First-principles data

r2SCAN molecular dynamics predicts that the recoil ejection of Mo from the surface of pristine molybdenum (110) surface (Mo PKA (outermost, 10 Mo–Mo bonds to the surface), E_PKA = 8.041 eV at 0° to the outward normal, 0.84 nm² cell, 0 K, 1 trajectory) has a Mo kinetic energy perpendicular to the surface at 138.38 fs of 1.06 eV, a Mo kinetic energy perpendicular to the surface at 174.38 fs of 0.73 eV and a Mo kinetic energy perpendicular to the surface at 216.38 fs of 0.57 eV.